DFT results

| Crystal | Space group | Theory | Result |
|---|---|---|---|
| WRu$_{3}$O$_{8}$ | Pmmm, #47 | GGA-PBEsol | density of states within about 0.4 eV of the Fermi level 0.737 states/eV per atom |
| zinc-blende ZnS | F$\bar{4}$3m, #216 | PET-MAD-S 1.6 (machine-learned potential) | energy relative to the P63mc structure -0.61 meV/atom |